We ran r2SCAN ΔSCF on r2SCAN+rVV10 geometries on an F atom (bonded to H, and to Hf of the surface; donating an H bond to O) of intact adsorbed HF on monoclinic HfO2(001) hydroxylated to 7.6 bridged OH groups/nm² (coverage = 0.95/nm2) (remark: its lab check passed, but had no case like this; at best metastable, as a reacted form is lower) and found that its core-level F 1s binding energy (from the vacuum level of the adsorbate-free surface, calibrated to one measured line) is 691.32 eV.

We ran PBEsol on the band of the symmetric C-H stretch of CH3 bonded to two Al (one mode per cell) at the reacting site after the step O-SiMe3* + Al2Me6 → O-Al2Me5* + SiMe4 (earlier: SiMe3(NMe2) binds at O-H and loses NMe2 as HNMe2) on α-cristobalite SiO2(101) surface with 4.9 single silanol groups per nm² (cell area 1.6 nm²) (remark: such values missed their lab check in r2SCAN+rVV10; the product may have lower forms) and found that its harmonic wavenumber is 2908 cm-1.

We ran r2SCAN+rVV10//rev-vdW-DF2 on the reaction N2H4* → 2 NH2* on Rh(111) precovered with 2.5 Me-amd per nm² (1.57 nm² cell, Me-amd: N,N'-dimethylacetamidinate) (remark: the same calculation in rev-vdW-DF2 missed its lab check on clean surfaces' barriers; any barrier to entering the layer is left out; the slab's lower magnetic state isn't used) and found that its energy of the transition state relative to the gas-phase reactant is -0.89 eV.

When CH3CH2OH* → CH3CHOH* + H* on acac-precovered Ir(111) (3.1 acac/nm²) (1.61 nm² cell, acac: acetylacetonate) is calculated with harmonic transition-state theory on rev-vdW-DF2 (remark: this method missed its lab check on clean surfaces' barriers; the layer has a lower arrangement that the search missed; the search may have missed a lower arrangement of the layer), the log10 of the forward rate constant in s⁻¹ (200 °C) is 4.8, the log10 of the forward rate constant in s⁻¹ (300 °C) is 6.3, the log10 of the forward rate constant in s⁻¹ (400 °C) is 7.3 and the log10 of the reaction probability per collision from the gas (300 °C, if the layer doesn't block it) is -8.0.

We ran ωB97M-V/C-PCM//B3LYP-D4 on the rupture of the Si–N linkage of SiF3–N(SiH3)2 (a molecular model of silicon nitride) on reaction with the F⁻ ion in water (6 additional explicit waters, etchant concentration 1 mol/L, associative mechanism, alternative to the lowest-energy path located) (remark: this method missed its lab check; rough, as a constrained structure stands in for a saddle; ωB97M-V's Si-N barriers are far below those from measured etch rates) and found that its Gibbs energy barrier at 25 °C (largest rise from the reactants or any minimum reached first) is 51.2 kJ/mol.

When the reaction H* + H* → H2(g) (recombinative desorption; both atoms leave one Si atom) with both atoms from the first of two neighbouring top atoms that aren't dimerised (SiH-H and SiH-H) on hydrogen-passivated silicon (001) 2×1 surface at −1.5% strain parallel to the surface (2.29 nm² surface cell) is calculated with r2SCAN+rVV10, the Si-H distance at the transition state (a bond that the reaction breaks, shorter of two) is 1.76 Å, the Si-H distance at the transition state (a bond that the reaction breaks, longer of two) is 1.91 Å and the lower bound on the transition state's imaginary frequency is 82 cm-1.

We ran DD-PBE0 on HSE06 geometries on Ca(Al)–Ge(Al) in alpha-Al2O3 (R-3c) (charge +1, spin 1/2, about C1 symmetry, nucleus: Al with 6 O at 1.80 to 2.18 Å, 2.18 Å from the atom with the most spin) and found that its quadrupole coupling eQVzz/h of ²⁷Al is -6.82 MHz and its net spin on the atom (in its Voronoi cell) is -0.008 electrons.

When Re on Si's site in 4H-SiC (P63mc) (4H polytype, charge 0, spin 1/2, on the hexagonal site of Si, about Cs symmetry, nucleus: Si with 4 C at 1.88 to 1.89 Å, 3.13 Å from the atom with the most spin) is calculated with HSE06 (remark: a mean over unlike nuclei or directions; the isotropic part lacks core polarization), the isotropic ²⁹Si hyperfine coupling a is -50.3 MHz and the axial ²⁹Si hyperfine coupling b (A∥ = a + 2b) is -3.33 MHz.